DFT results

1. monoclinic TlHCl₂ (P2₁/m, No. 11), two-dimensional crystal, 1L nanosheet: r2SCAN+rVV10 formation energy per atom -0.88 eV per atom
2. damiaoite (PtIn₂), Rh_{In} defect, sublattice concentration 1/16: SCAN (remark: doubtful: it includes the strain energy of another functional's geometry) substitutional energy 1.12 eV
3. trigonal Ga₈P₃As₂Sb₃ (P3m1, No. 156), neutral V_{Ga} defect (next to 4 P), 48 atoms/cell: OFR2 calculated energy of the lowest unoccupied state relative to the highest occupied state 0.000 eV
4. monoclinic Gd₂Ge₂O₇ (C2/m, No. 12), (1 1 0) slab, thickness t = 11.1 Å: HSE06 hybrid DFT max. atomic spin moment m_s 6.844 μB